Pt(CH2CHCH2)2 + SiCl(CH3)3 → Pt(CH2CHCH2)Cl + Si(CH2CHCH2)(CH3)3 ligand-exchange transition state in the gas phase, spin multiplicity 1, reaction step 1/2 by ωB97X-D3(BJ) → interatomic distance R(Pt-C) for the bond cleaved during the reaction 2.09 angstrom, MBO(Pt–C) for the bond broken during the reaction 0.84, interatomic distance R(Si-Cl) for the bond cleaved during the reaction 2.28 angstrom, MBO(Si–Cl) for the bond broken during the reaction 0.74, distance between the Pt and Cl atoms that become bonded in the reaction 2.38 angstrom, MBO(Pt–Cl) for the bond formed during the reaction 0.41
reactant complex of the gas-phase protolysis Pt(MeCp)(CH3)2(OH) + H2O → Pt(MeCp)(CH3)(OH)2 + CH4, S = 0 by ωB97X-D3(BJ) → interatomic distance R(Pt-C) for the bond cleaved during the reaction 2.05 angstrom, MBO(Pt–C) for the bond broken during the reaction 0.96, interatomic distance R(H-O) for the bond cleaved during the reaction 0.99 angstrom, MBO(H–O) for the bond broken during the reaction 0.95, distance between the Pt and O atoms that become bonded in the reaction 3.62 angstrom, MBO(Pt–O) for the bond formed during the reaction 0.03
gaseous PtMe3(NH2)⁺, doublet, cation of: amidotrimethylplatinum by ωB97X-D3(BJ) → distance between the central Pt atom and a coordinating C atom 2.012 angstrom, Pt–N interatomic distance 2.092 angstrom, θ_min(C–Pt–C) 90 °, largest ∠C–Pt–C 99 °, smallest carbon–platinum–nitrogen angle 94 °, largest ∠C–Pt–N 173 °
gas-phase protolysis Pt(CH3)3Cp + PH3 → Pt(CH3)2(PH2)Cp + CH4 by ωB97X-D3(BJ) → length of the reacting Pt–C bond in the first reactant 2.05 angstrom, first-reactant Mayer bond order for the Pt–C bond that undergoes reaction 0.94, Hirshfeld partial charge on the Pt atom of the first reactant 0.49 e, d(H–P) of the reacting bond in the second reactant 1.42 angstrom, Mayer bond order (MBO) of the reactive H–P bond in the second reactant 0.98